First-principles data

isolated slab with 2 metal-atom layers built from bulk P21/c HfO₂ in the (001) orientation, O → 2 F substitution, 2 per 26 Å² on each side by LDA on r²SCAN+rVV10 geometries (remark: not checked against measurements; the bare film is only metastable) → surface reaction energy for HF on the bare film, per O swapped for 2 F with H₂O eliminated (negative if downhill) -2.627 eV
isolated slab with 6 metal-atom layers built from bulk antipolar Pbca ZrO₂ in the (100) orientation, Miller indices referred to a 10.1 × 5.3 × 5.1 Å cell, 2 HF adsorbed per 27 Å² surface cell on each side by one-shot HSE06 on r²SCAN+rVV10 orbitals and geometries (remark: not checked against measurements; the bare film is only metastable) → average adsorption energy E_ads per HF molecule, referenced to the clean slab (negative if favourable) -2.143 eV
slab model of the orthorhombic Pbcn Hf₀.₅Zr₀.₅O₂ (100) surface (free-standing, 6 cation layers), indexed with a = 4.9 Å, b = 5.7 Å, c = 5.2 Å, alternating Hf/Zr layers, coverage of 1 H₂O per 30 Å² surface cell on each side by r²SCAN on r²SCAN+rVV10 geometries (remark: the same calculation in r2SCAN+rVV10 missed its lab check; the bare film is only metastable) → average adsorption energy E_ads per H₂O molecule, referenced to the clean slab (negative if favourable) -2.056 eV